DFT results

formula & symmetry & case & theory & theoretical smallest valence-to-conduction band gap at the same k-point [eV] \\
\hline
GeSiO$_{4}$ & C2 & -1% uniaxial strain along [001] & HSE06@PBE & 6.064 \\